* amorphous indium gallium zinc oxide with an atomic ratio of In:Ga:Zn = 3:1:1, H on metal at an O vacancy holding one H (charge -1; with two electrons trapped on metals): LAK on r2SCAN geometries (remark: such values missed their lab check, which had only other elements; a learned potential made the glass; most sites may ionize in a larger cell; some sites aren't minima in HSE06; some sites include a lasting rearrangement of the glass; most sites are probably less stable than at charge +1) magnitude of the ²H NQCC C_Q, 30-site average 0.062 MHz, min. absolute ²H QCC (C_Q, 30 sites) 0.022 MHz, upper end of the range of ²H C_Q magnitudes at 30 sites 0.103 MHz, standard deviation (1σ) of the magnitude of the ²H quadrupolar coupling constant C_Q over 30 sites 0.019 MHz, site-averaged ²H quadrupolar coupling magnitude abs(C_Q) over 5 sites bonded to 2 In 0.048 MHz, mean magnitude of the nuclear quadrupole coupling constant C_Q of ²H over the 3 sites bonded to 1 In and 1 Ga 0.073 MHz
* a-InGaO (In:Ga = 1:1), hydroxyl's H at interstitial H (charge -1; with two electrons trapped on metals): HSE06 on r2SCAN geometries (remark: such values missed their lab check, which had only other elements; a learned potential made the glass; some sites may ionize in a larger cell; some sites aren't minima in HSE06; most sites include a lasting rearrangement of the glass; most sites are probably less stable than at charge +1) mean ²H abs(C_Q), 7 sites whose O is bonded to 3 In 0.239 MHz, mean magnitude of the ²H quadrupolar coupling constant C_Q over the 7 sites whose O is bonded to 1 In and 1 Ga 0.236 MHz
* a-InGaZnO4 model prepared by cooling at 3 K/ps, hydroxyl's H at interstitial H (charge -1; with two electrons trapped on metals): LAK on r2SCAN geometries (remark: such values missed their lab check, which had only other elements; a learned potential made the glass; some sites may ionize in a larger cell; some sites aren't minima in HSE06; most sites include a lasting rearrangement of the glass; most sites are probably less stable than at charge +1) mean magnitude of the ²H quadrupolar coupling constant C_Q over the 4 sites whose O is bonded to 1 In and 1 Zn 0.276 MHz
* a-InGaO (In:Ga = 2:1), H on metal at an O vacancy holding one H (charge +1): DFT (r2SCAN) (remark: such values missed their lab check, which had only other elements; a learned potential made the glass; some sites aren't minima in HSE06; some sites include a lasting rearrangement of the glass) site-averaged ²H quadrupolar coupling magnitude abs(C_Q) over 5 sites bonded to 3 In 0.036 MHz, mean magnitude of the nuclear quadrupole coupling constant C_Q of ²H over the 8 sites bonded to 1 In and 1 Ga 0.062 MHz
* amorphous In-Zn oxide (In:Zn = 1:1), H on metal at an O vacancy holding one H (charge +1): DFT (r2SCAN) (remark: such values missed their lab check, which had only other elements; a learned potential made the glass; some sites aren't minima in HSE06; some sites include a lasting rearrangement of the glass) magnitude of the ²H NQCC C_Q, 21-site average 0.047 MHz, min. absolute ²H QCC (C_Q, 21 sites) 0.025 MHz, upper end of the range of ²H C_Q magnitudes at 21 sites 0.071 MHz, standard deviation (1σ) of the magnitude of the ²H quadrupolar coupling constant C_Q over 21 sites 0.012 MHz, site-averaged ²H quadrupolar coupling magnitude abs(C_Q) over 5 sites bonded to 2 In 0.051 MHz, mean magnitude of the nuclear quadrupole coupling constant C_Q of ²H over the 3 sites bonded to 2 In and 1 Zn 0.040 MHz
* amorphous In-Zn oxide (In:Zn = 2:1), hydroxyl's H at interstitial H (charge +1): DFT (r2SCAN) (remark: such values missed their lab check, which had only other elements; a learned potential made the glass; some sites aren't minima in HSE06; some sites include a lasting rearrangement of the glass) magnitude of the ²H NQCC C_Q, 32-site average 0.234 MHz, min. absolute ²H QCC (C_Q, 32 sites) 0.143 MHz, upper end of the range of ²H C_Q magnitudes at 32 sites 0.303 MHz, standard deviation (1σ) of the magnitude of the ²H quadrupolar coupling constant C_Q over 32 sites 0.040 MHz, mean ²H abs(C_Q), 5 sites whose O is bonded to 2 In 0.211 MHz, mean magnitude of the ²H quadrupolar coupling constant C_Q over the 10 sites whose O is bonded to 2 In and 1 Zn 0.227 MHz
* amorphous indium gallium zinc oxide with an atomic ratio of In:Ga:Zn = 1:2:1, H on metal at an O vacancy holding two H (charge 0): LAK on r2SCAN geometries (remark: such values missed their lab check, which had only other elements; a learned potential made the glass; some sites include a lasting rearrangement of the glass) magnitude of the ²H NQCC C_Q, 16-site average 0.070 MHz, min. absolute ²H QCC (C_Q, 16 sites) 0.042 MHz, upper end of the range of ²H C_Q magnitudes at 16 sites 0.103 MHz, standard deviation (1σ) of the magnitude of the ²H quadrupolar coupling constant C_Q over 16 sites 0.018 MHz, mean magnitude of the nuclear quadrupole coupling constant C_Q of ²H over the 6 sites bonded to 1 Ga and 1 Zn 0.080 MHz, mean magnitude of the nuclear quadrupole coupling constant C_Q of ²H over the 3 sites bonded to 1 In and 1 Ga 0.063 MHz
* amorphous In-Ga-Zn oxide (In:Ga:Zn = 5:1:3), H on metal at an O vacancy holding two H (charge 0): HSE06 on r2SCAN geometries (remark: such values missed their lab check, which had only other elements; a learned potential made the glass; some sites include a lasting rearrangement of the glass) magnitude of the ²H NQCC C_Q, 12-site average 0.057 MHz, min. absolute ²H QCC (C_Q, 12 sites) 0.035 MHz, upper end of the range of ²H C_Q magnitudes at 12 sites 0.078 MHz, standard deviation (1σ) of the magnitude of the ²H quadrupolar coupling constant C_Q over 12 sites 0.013 MHz